Computed values

single layer of NbOI₂-type TiOI₂, in a form with the cell's two metals shifted opposite ways, on its own relaxed lattice | PBEsol (remark: not checked against measurements; rough, as the gap is nearly or fully closed; the gap closes away from the polar form, so it's sensitive to the k-mesh) | energy relative to the polar phase: 5.67 meV per 8-atom cell
monolayer of NbOI₂-type NbOClI (Cl and I on alternate bridges, with the metals paired across Cl), lowest form kept from a search in a 1×1 cell, on the polar form's lattice, space group P2/m | r2SCAN+rVV10 (remark: not checked against measurements; only roughly relaxed, and may have returned to the polar or another known form) | energy relative to the polar phase: 5 meV per 8-atom cell | absolute electrostatic potential step across it: 0.00 V | thickness from atomic positions (z_max − z_min): 3.92 Å